wurtzite InSb, shear strain of +1.5% between the [1-100] and [11-20] directions by LDA -> mean nearest-neighbor separation 2.784 Å, minimum first-shell distance around In 2.784 Å, longest In–X distance (X = first-shell neighbor) 2.796 Å
CdSbSe3 (space group C2/m), constrained to the CdSbTe3 lattice by PBE+D3(BJ) -> mean nearest-neighbor separation 2.615 Å, ⟨d⟩ from the Se site to its 3 NNs 2.818 Å
Pb8Se7Te (space group C2/m), +2% biaxial strain in the (100) plane, other dimensions held by r2SCAN -> mean nearest-neighbor separation 3.132 Å, minimum first-shell distance around Te 3.235 Å, longest Te–X distance (X = first-shell neighbor) 3.240 Å
Sb2SeTe2 (space group C2/m), +1.5% biaxial strain parallel to (001), zero out-of-plane strain by PBEsol -> mean nearest-neighbor separation 2.896 Å, minimum first-shell distance around Te 2.989 Å, longest Te–X distance (X = first-shell neighbor) 3.198 Å
W2MoReSe8 (space group P3m1), +2% strain along [1-100], no Poisson relaxation by PBE+D3(BJ) -> mean nearest-neighbor separation 2.529 Å, minimum first-shell distance around Se 2.514 Å, longest Se–X distance (X = first-shell neighbor) 2.549 Å
Si2GeSn (space group Pmm2), +3% biaxial strain in the (001) plane, other dimensions held by LDA -> mean nearest-neighbor separation 2.482 Å, minimum first-shell distance around Si 2.435 Å, longest Si–X distance (X = first-shell neighbor) 2.590 Å
Gd2O3 (space group P-3m1), on the lattice of La2O3 by PBEsol -> mean nearest-neighbor separation 2.414 Å, ⟨d⟩ from the Gd site to its 7 NNs 2.506 Å
WRe2S6, sheet by PBEsol -> mean nearest-neighbor separation 2.392 Å, thickness t measured between outermost atomic centres 3.215 Å, unit-cell parameter a 5.334 Å, ⟨d⟩ from the Re site to its 6 NNs 2.390 Å
Ba3SnNb2O9 (space group P-3m1), shear strain of +1.5% between the [11-20] and [1-100] directions by PBEsol -> mean nearest-neighbor separation 2.167 Å, minimum first-shell distance around O 1.901 Å, longest O–X distance (X = first-shell neighbor) 2.126 Å
ordered Sn1.5Si0.5Pb (space group Cm), constrained to the Sn3Ge2Si lattice by r2SCAN -> mean nearest-neighbor separation 2.904 Å, ⟨d⟩ from the Pb site to its 4 NNs 3.050 Å
AgHgIn6 (space group P-6m2), -1.5% biaxial strain in the (0001) plane, other dimensions held by PBEsol -> mean nearest-neighbor separation 3.164 Å, minimum first-shell distance around Hg 3.183 Å, longest Hg–X distance (X = first-shell neighbor) 3.216 Å
Ge4Si5C5 (space group Cm), -3.6% strain along [100], no Poisson relaxation by r2SCAN -> mean nearest-neighbor separation 1.899 Å, minimum first-shell distance around Si 1.907 Å, longest Si–X distance (X = first-shell neighbor) 2.291 Å
AgCuAl (space group C2/m), +3% biaxial strain in the (001) plane, other dimensions held by r2SCAN -> mean nearest-neighbor separation 2.674 Å, minimum first-shell distance around Al 2.650 Å, longest Al–X distance (X = first-shell neighbor) 3.031 Å
InAlPSb (space group Pmm2), shear strain of +1.5% between the [010] and [100] directions by PBE -> mean nearest-neighbor separation 2.547 Å, minimum first-shell distance around Sb 2.655 Å, longest Sb–X distance (X = first-shell neighbor) 2.789 Å
L10 NiFe, +3% biaxial strain parallel to (100), zero out-of-plane strain by PBEsol -> mean nearest-neighbor separation 2.467 Å, minimum first-shell distance around Ni 2.467 Å, longest Ni–X distance (X = first-shell neighbor) 2.541 Å
defect chalcopyrite HgAl2Se4 (space group I-4), +3% biaxial strain in the (110) plane, other dimensions held by PBEsol -> mean nearest-neighbor separation 2.461 Å, minimum first-shell distance around Se 2.422 Å, longest Se–X distance (X = first-shell neighbor) 2.698 Å
Sc2AlN3 (space group Immm), shear strain of +6.75% between the [001] and [100] directions by PBEsol -> mean nearest-neighbor separation 2.047 Å, minimum first-shell distance around Sc 2.098 Å, longest Sc–X distance (X = first-shell neighbor) 2.290 Å
LaB6 (space group Pm-3m), on the lattice of EuB6 by PBEsol -> mean nearest-neighbor separation 1.845 Å, ⟨d⟩ from the La site to its 24 NNs 3.032 Å
Ti2PtPdSi4 (space group Pm), -3.6% biaxial strain parallel to (100), zero out-of-plane strain by PBE -> mean nearest-neighbor separation 2.424 Å, minimum first-shell distance around Ti 2.462 Å, longest Ti–X distance (X = first-shell neighbor) 2.961 Å
Fe3Se4 (space group C2/m), +1.6% biaxial strain in the (010) plane, other dimensions held by PBEsol -> mean nearest-neighbor separation 2.372 Å, minimum first-shell distance around Se 2.347 Å, longest Se–X distance (X = first-shell neighbor) 2.543 Å
CdS (space group F-43m), constrained to the CdSe lattice by r2SCAN -> mean nearest-neighbor separation 2.653 Å, ⟨d⟩ from the S site to its 4 NNs 2.653 Å
CdZnSSe (space group P3m1), -3% biaxial strain in the (0001) plane, other dimensions held by PBEsol -> mean nearest-neighbor separation 2.411 Å, minimum first-shell distance around Zn 2.295 Å, longest Zn–X distance (X = first-shell neighbor) 2.397 Å
Hg4STe3 (space group P-4m2), on the lattice of Cd4STe3 by PBE -> mean nearest-neighbor separation 2.769 Å, ⟨d⟩ from the Hg site to its 4 NNs 2.794 Å
HfVS4 (space group P-3m1), +2% biaxial strain parallel to (0001), zero out-of-plane strain by PBE+D3(BJ) -> mean nearest-neighbor separation 2.465 Å, minimum first-shell distance around S 2.411 Å, longest S–X distance (X = first-shell neighbor) 2.517 Å